Computed values

orthorhombic Ba1 O3 Sr2 (Immm, No. 71) by r2SCAN meta-GGA (remark: doubtful) → directional harmonic mean hole mass ⟨1/m_h*⟩⁻¹ 1.392 m_0
rhombohedral C2 Mo1 Ti1 (R3m, No. 160) by DFT-LDA (remark: doubtful: it includes the strain energy of another functional's geometry) → formation energy per atom -0.58 eV per atom